{"compound": "C3H11ClNOP", "space_group": "P-1", "method": "r2SCAN+rVV10", "24 component of the elastic stiffness tensor in Voigt notation [GPa]": -1.3, "25 component of the elastic stiffness tensor in Voigt notation [GPa]": 0.5, "26 component of the elastic stiffness tensor in Voigt notation [GPa]": 1.9, "34 component of the elastic stiffness tensor in Voigt notation [GPa]": -0.3, "35 component of the elastic stiffness tensor in Voigt notation [GPa]": 4.1, "36 component of the elastic stiffness tensor in Voigt notation [GPa]": 0.3}